DFT results

amorphous In-Zn oxide (In:Zn = 1:2), In atom (with a share of the trapped electrons; neighbours O at 2.07, 2.08 and 2.32 Å; nearest metal In at 2.79 Å; 3.04 Å from the defect) at interstitial H (charge -1; as a hydroxyl; nearest metals Zn at 2.3 Å, Zn at 2.4 Å, In at 2.8 Å, Zn at 3.0 Å and In at 3.0 Å) | HSE06 ΔSCF on r²SCAN geometries (remark: not checked against measurements; a learned potential made the glass; it may ionize in a larger cell; metals trap two of the electrons, and in HSE06 such forms are almost never as stable as charge +1; without the cell's charged background, about 0.2 eV higher per unit of positive charge) | core-level In 3d binding-energy shift (relative to its element's mean in the defect-free film) -0.28 eV
amorphous In-Zn oxide (In:Zn = 2:1), In atom (neighbours O at 2.05, 2.05, 2.13, 2.13 and 2.48 Å; nearest metal Zn at 3.21 Å; 3.12 Å from the defect) at interstitial H (charge +1; as a hydroxyl; nearest metals Zn at 2.3 Å, Zn at 2.4 Å, In at 2.7 Å, Zn at 2.9 Å and In at 2.9 Å) | r²SCAN ΔSCF (remark: not checked against measurements; a learned potential made the glass; without the cell's charged background, about 0.2 eV higher per unit of positive charge) | core-level In 3d binding-energy shift (relative to its element's mean in the defect-free film) 0.06 eV